First-principles data

With DFT-r2SCAN, we obtain for rhombohedral LaRhH₆ (R3̄m) a density of 5.37 g/cc and a cohesive energy of the solid of 3.38 eV/atom.
With r²SCAN+rVV10, we obtain for cubic NaIn₅Se₄S₄ (F4̄3m) a calculated direct band gap of 0.73 eV.